Calculated properties

## underdense amorphous InGaZnO4 of density 5.24 g/cm³, Zn atom (bonded to 3 O; to 4 O without the defect; 2.92 Å from the defect) at an O vacancy (charge 0; the missing O was bonded to 1 In and 2 Zn; nearest metals In at 1.7 Å, Zn at 1.7 Å, Zn at 2.9 Å, Ga at 3.1 Å and Ga at 3.3 Å)
HSE06 on r²SCAN geometries results
remark: such values missed their lab check; a learned potential made the glass
nuclear quadrupole coupling constant C_Q of ⁶⁷Zn: 52.6 MHz